First-principles data

Compound	Symmetry	System	Theory	Remark	Result
MnNbAs₂	-	(101̄0)-oriented film, ~9 Å thick, outermost As replaced by Sn	PBE	-	density of states N(E) averaged over approximately EF ± 0.2 eV 0.827 states/eV per atom; spin polarization near the Fermi level -15.80 %; largest atomic spin magnetic moment 3.282 Bohr magnetons
MoTe2	P21/m	sheet, 2 layers	LDA	-	density of states N(E) averaged over approximately EF ± 0.2 eV 0.300 states/eV per atom
SnGeSb₂	I4̄2d	(110) surface, 11.5 Å slab	LDA	doubtful	density of states N(E) averaged over approximately EF ± 0.2 eV 0.462 states/eV per atom
TiTa2	P-3m1	-	vdW-DF2	-	density of states N(E) averaged over approximately EF ± 0.2 eV 1.612 states/eV per atom
Au3In	Pmmn	(100) surface, 4.7 Å film	r2SCAN	-	density of states N(E) averaged over approximately EF ± 0.2 eV 0.342 states/eV per atom
rock-salt MnO	Fm3̄m	(001) surface, 13.3 Å slab	WC	not the ground state	density of states N(E) averaged over approximately EF ± 0.2 eV 0.397 states/eV per atom; spin polarization near the Fermi level 39.05 %; largest atomic spin magnetic moment 4.327 Bohr magnetons
tetragonal WSi₂	I4/mmm	(110) surface, 11.3 Å slab	PBE	-	density of states N(E) averaged over approximately EF ± 0.2 eV 0.472 states/eV per atom
W₂Mo	Cmme	(110) surface, 3.8 Å slab	PBE	-	density of states N(E) averaged over approximately EF ± 0.2 eV 1.050 states/eV per atom
IrPd₂NiSi₂	P3m1	-	PBE	-	density of states N(E) averaged over approximately EF ± 0.2 eV 0.383 states/eV per atom
anti-CdI2-type CTa₂	-	(112̄0) surface, 4.6 Å slab	PBE	-	density of states N(E) averaged over approximately EF ± 0.2 eV 0.766 states/eV per atom
Pd₂GeSi	P2₁/m	(010) surface, 3.5 Å slab	PBE	doubtful	density of states N(E) averaged over approximately EF ± 0.2 eV 0.491 states/eV per atom
AuCuSn₂	P3̄m1	(112̄0) surface, 8.5 Å slab	LDA	-	density of states N(E) averaged over approximately EF ± 0.2 eV 0.439 states/eV per atom
HfZrSe₂Te₂	Pm	2D sheet, 2L	PBE	-	density of states N(E) averaged over approximately EF ± 0.2 eV 0.200 states/eV per atom
LiTiO₂	I4₁/amd	(001) surface, 6.3 Å slab	PBEsol	-	density of states N(E) averaged over approximately EF ± 0.2 eV 0.245 states/eV per atom
IrPd₂NiGe₂	P4/nmm	(100) surface, 5.6 Å slab	PBE	-	density of states N(E) averaged over approximately EF ± 0.2 eV 0.561 states/eV per atom
HfCoNiSi₂	I4̄m2	-	PBE	-	density of states N(E) averaged over approximately EF ± 0.2 eV 0.670 states/eV per atom; spin polarization near the Fermi level 6.68 %; largest atomic spin magnetic moment 0.318 Bohr magnetons
HfTiSi₂	Pmc2₁	-	PBEsol	-	density of states N(E) averaged over approximately EF ± 0.2 eV 0.286 states/eV per atom
fcc Ag	-	(111) surface, 7.0 Å slab	PBE+D3(BJ)	-	density of states N(E) averaged over approximately EF ± 0.2 eV 0.300 states/eV per atom
Au3Ag2	Immm	(001) surface, 7.2 Å film	PBE	-	density of states N(E) averaged over approximately EF ± 0.2 eV 0.270 states/eV per atom
beta-Sn	-	-	PBE	-	density of states N(E) averaged over approximately EF ± 0.2 eV 0.465 states/eV per atom; average vF 12.92 10⁵ m/s
HfZr₂N₃	P3̄m1	-	r2SCAN	-	density of states N(E) averaged over approximately EF ± 0.2 eV 0.303 states/eV per atom
CoNiB2	C2/m	-	PW91	-	density of states N(E) averaged over approximately EF ± 0.2 eV 0.479 states/eV per atom
rock-salt TiN	-	(001) surface, 8.4 Å slab	PBE	-	density of states N(E) averaged over approximately EF ± 0.2 eV 0.529 states/eV per atom
MgBi	P6̄m2	(112̄0) surface, 5.5 Å slab	LDA	-	density of states N(E) averaged over approximately EF ± 0.2 eV 0.462 states/eV per atom
PtSTe	P3m1	-	r2SCAN	-	density of states N(E) averaged over approximately EF ± 0.2 eV 0.218 states/eV per atom; average vF 4.378 10⁵ m/s
TiS2	P-3m1	-	rev-vdW-DF2	-	density of states N(E) averaged over approximately EF ± 0.2 eV 0.179 states/eV per atom; average vF 3.386 10⁵ m/s
W₂MoSi₆	-	(100)-oriented film, t_film ≈ 12 Å, surface ∥ parent {112}_tet, Ge replacing the outermost Si	PBEsol	-	density of states N(E) averaged over approximately EF ± 0.2 eV 0.364 states/eV per atom
Co₂HfSi₂	I4/mmm	(100) surface, 3.7 Å slab	PBEsol	-	density of states N(E) averaged over approximately EF ± 0.2 eV 0.861 states/eV per atom
fcc Cu	-	(110) surface, 7.6 Å slab	revPBE	doubtful	density of states N(E) averaged over approximately EF ± 0.2 eV 0.374 states/eV per atom
NbZn3	-	(111) film, about 9 Å thick	AM05	-	density of states N(E) averaged over approximately EF ± 0.2 eV 0.687 states/eV per atom
epsilon-Ti2N	P42/mnm	(100) surface, 12.4 Å film	PBEsol	-	density of states N(E) averaged over approximately EF ± 0.2 eV 0.884 states/eV per atom
rock-salt ScS	Fm3̄m	(110) surface, 3.6 Å slab	r2SCAN+rVV10	-	density of states N(E) averaged over approximately EF ± 0.2 eV 0.913 states/eV per atom